Calculated properties

At the ωB97M-V//ωB97X-D3(BJ) level, the gas-phase oxidative addition IrCl(CO)2 + H2 → IrH2Cl(CO)2 (remark: this method missed its lab check on activation energies) shows a relative enthalpy ΔH of the singlet TS in step 2 of 2 at 298 K (separated reactants as zero) of -34.6 kJ/mol. At the r2SCAN+rVV10 level, tetragonal (P42/nmc) HfO2 with Si on 6.25% of the cation sites (clamped to the polar phase's (111) plane at -1% biaxial strain, in its own lowest orientation, one quasi-random Hf30Si2O64 cell) (remark: the tetragonal cell is distorted, and is tetragonal only on average) shows a mean atomic charge of Si from Bader analysis of 3.31 e, a mean atomic charge of Hf from Bader analysis of 2.74 e and a mean atomic charge of O from Bader analysis of -1.39 e. At the r2SCAN-D4/SMD//B3LYP-D4 level, the aqueous reaction NH2OH + Si(NH2)3(N(SiH3)2) → Si(NH2)3(ONH2) + SiH3(NHSiH3) (undissociated molecules at 1 mol/L in pure water, no explicit solvent) (remark: checked against only a few measurements) shows a Gibbs free energy of reaction at 25 °C of -30.2 kJ/mol. At the ωB97X-D3(BJ) level, gaseous AsF3 (name: arsenic trifluoride) shows a distance between the central As atom and a coordinating F atom of 1.717 Å and a bond angle ∠(F–As–F) of 96 degrees. At the r2SCAN+rVV10 level, a vacuum-separated HfO2 (011) slab containing 8 cation planes and constructed from the non-centrosymmetric orthorhombic structure (space group Pca2_1) (bulk P ∥ c, 1×2 cell, 3 × [F⁻(ads) on the +P face, substitutional F_O on the −P face] per 74 Å² cell) (remark: not checked against measurements; it may have no barrier to the lower form; only metastable) shows an average bond length in cation layer 1 from the positive polar surface of 2.071 Å, an average bond length in cation layer 2 from the positive polar surface of 2.138 Å, an average bond length in cation layer 3 from the positive polar surface of 2.136 Å, an average bond length in cation layer 4 from the positive polar surface of 2.140 Å, an average bond length in cation layer 5 from the positive polar surface of 2.136 Å and an average bond length in cation layer 6 from the positive polar surface of 2.130 Å. According to DLPNO-CCSD(T)/CBS//B3LYP-D4 plus ωB97M-V/SMD solvation, the reaction of CH3C(O)OOH with SiH(OH)2(SiH3) in water to give CH3COOH and SiH(OH)2(OSiH3) (pure water as a continuum only, non-dissociated solutes at 1 mol/L) (remark: checked against only a few measurements) has a Gibbs free energy of reaction at 25 °C of -560.0 kJ/mol. At the r2SCAN+rVV10 level, a free-standing wurtzite (P6_3mc) GaN(11-20) slab with 10 cation layers (clean slab) (remark: not checked against measurements) shows a surface stress along the 5.19 Å cell edge (tensile positive) of -0.83 N/m, a transverse surface stress (90° to the 5.19 Å cell axis, tensile > 0) of -0.75 N/m and a magnitude of the shear component of the surface stress along the 5.19 Å axis of 0.00 N/m. At the B3LYP-D4/C-PCM with no outer waters level, the uncharged aqueous species [Ru(C2H5O7P2)(H2O)4] (octahedral, doublet, ligand bound by 2 phosphoryl O, protonated at alcohol O and phosphoryl O; ligand, in any protonation state: 1-hydroxyethane-1,1-diphosphonate) shows a shortest bond length from Ru to the ligand's phosphoryl O of 1.979 Å, a longest bond length from Ru to the ligand's phosphoryl O of 2.014 Å, a shortest bond distance between ruthenium and an aqua ligand of 2.079 Å and a longest Ru–OH2 bond length of 2.108 Å.